DFT results

cubic double perovskite Ba2ScTaO6 was studied in DFT (PBEsol), where its formation energy equals -3.30 eV per atom.